Crystal; System; Theory; Remark; In 1s binding energy shift without final-state effects, relative to the In average in the defect-free film [eV]; Initial-state ΔBE(In 1s) vs. the same atom without the defect [eV]
a-InGaZnO4 (low density, 4.75 g/cc); "In atom (bonded to 5 O; 3.82 Å from the defect) at an O vacancy (charge +2; the missing O was bonded to 2 In and 1 Ga; nearest metals In at 1.9 Å, In at 2.5 Å, Ga at 2.7 Å, Ga at 3.4 Å and In at 3.8 Å)"; r2SCAN; "not checked against measurements; a learned potential made the glass; without the cell's charged background, about 0.2 eV higher per unit of positive charge; with the core hole its sign may differ"; -0.34; -0.14